Computed values

At the RPBE//rev-vdW-DF2 level, CNH2* → CNH* + H* on Al/Ni-terminated NiAl(110) (remark: not checked against measurements) shows a ΔrE for separately adsorbed species of 0.19 eV.
According to optB88-vdW//rev-vdW-DF2, the surface reaction Ta(CH3)3Cl2* + Al(CH3)3* ⟶ Al(CH3)3Cl* + Ta(CH3)3Cl* on the Al-terminated Al3Ta(110) slab (remark: this method puts whole depositions too far uphill; an adsorbed state has a lower form, perhaps behind a barrier) has a ΔrE for separately adsorbed species of -1.41 eV.
According to RPBE//rev-vdW-DF2, the reaction iPr-dad* → 2 CH3CH(CH3)NCH* on Si-terminated CoSi2(111) (iPr-dad: 1,4-diisopropyl-1,4-diazabutadiene) (remark: not checked against measurements) has a ΔrE for separately adsorbed species of -0.63 eV.
According to RPBE//rev-vdW-DF2, the dissociation of adsorbed N2H4 into adsorbed NH2NH and H on Mo(110) with 2.3 preadsorbed Cp ligands per nm² (1.75 nm² cell) (remark: not checked against measurements) has a ΔrE for separately adsorbed species of -1.27 eV.
According to RPBE//rev-vdW-DF2, the dissociation of adsorbed CH3C(CH2)CH3 into adsorbed CH3C(CH2)CH2 and H on W(110) (remark: not checked against measurements) has a ΔrE for separately adsorbed species of -0.79 eV.
At the rev-vdW-DF2//r²SCAN+rVV10 level, the reaction Ru(EtCp)* + H2 → RuH* + EtCpH on methylated amorphous SiO2 (a model of SiOCH), with 2.8 Si-CH3 and 1.4 OH per nm², carrying the product of O-H* + Ru(EtCp)2 → O-Ru(EtCp)* + EtCpH (1.45 nm² cell) (remark: not checked against measurements; one patch of a glass that a learned potential made; the precursor's own reaction is doubtful; the slab may have a lower form) shows an E(adsorbed products) − E(separated reactants) of 1.33 eV, a ΔE, separated reactants → separated products of 3.48 eV, an overall reaction energy, separated reactants to separated products (annealed surface) of 3.35 eV and a product desorption energy of 2.14 eV.
At the RPBE//rev-vdW-DF2 level, the step in which adsorbed CH3C(CH)O and adsorbed O react to give adsorbed CH3C(C)O and adsorbed OH on Ru(10-15) (remark: not checked against measurements) shows a ΔrE for separately adsorbed species of -0.40 eV.
According to HSE06-D3(BJ)//r²SCAN+rVV10 with a CCSD(T) cluster correction, the etch step (*Ge)(*Si)SiH2 + H(g) → (*Si)SiH3 + *Ge• (H• breaking the Si-Ge back bond, from the Si side; once the site has reacted with 1 H2) on Si0.5Ge0.5(100)-(2×1) with one H per dimer atom (at a site where one Si atom starts bonded to H at 1.49, H at 1.49, Si at 2.35, Ge at 2.39 Å, 1.22 nm² cell) (remark: not checked against measurements; one random arrangement of the alloy) has an energy of reaction, separated reactants to product of -1.12 eV.
According to RPBE//rev-vdW-DF2, AlF3(a) → AlF2(a) + F(a) on the Al-terminated (100) face of RuAl (remark: this method puts whole depositions too far uphill) has a ΔrE for separately adsorbed species of 0.63 eV.
According to rev-vdW-DF2, CuI* + Si* → Cu* + SiI* on Cu(111) (remark: this method puts whole depositions too far uphill) has a ΔrE for separately adsorbed species of 0.32 eV.
According to r²SCAN+rVV10//rev-vdW-DF2, the decomposition of the NO adsorbate to N and O adatoms on mixed Al/Rh-terminated RhAl(110) (remark: not checked against measurements) has a ΔrE for separately adsorbed species of -2.47 eV.
At the optB88-vdW//rev-vdW-DF2 level, Ir(111): cyclo[CH2CH2CH2CH2CH]* → cyclo[CH2CH2CH2CHCH]* + H* (remark: not checked against measurements) shows a ΔrE for separately adsorbed species of -0.37 eV.
According to r²SCAN+rVV10//rev-vdW-DF2, the reaction Ti(CH3)2* + H* → Ti(CH3)* + CH4* on the N/Ti-terminated TiN(100) surface (remark: this method puts whole depositions too far uphill) has a ΔrE for separately adsorbed species of 0.55 eV.
At the r²SCAN+rVV10//rev-vdW-DF2 level, the formation of AlI2* and N(CH3)2* from Al(N(CH3)2)I2* on the Al-terminated γ-TiAl(110) slab (remark: this method puts whole depositions too far uphill; the slab's lower magnetic state isn't used) shows a ΔrE for separately adsorbed species of 0.29 eV.
At the r²SCAN+rVV10//rev-vdW-DF2 level, the step in which adsorbed CHCHCHCHCHC and adsorbed O react to give adsorbed CCHCHCHCHC and adsorbed OH on Rh(111) (remark: not checked against measurements; the slab's lower magnetic state isn't used) shows a ΔrE for separately adsorbed species of 0.05 eV.
At the optB88-vdW//rev-vdW-DF2 level, H atom transfer from adsorbed (CH3)3CNH to the Si-terminated (112) surface of tetragonal MoSi2, leaving (CH3)3CN* (remark: not checked against measurements) shows a ΔrE for separately adsorbed species of -0.23 eV.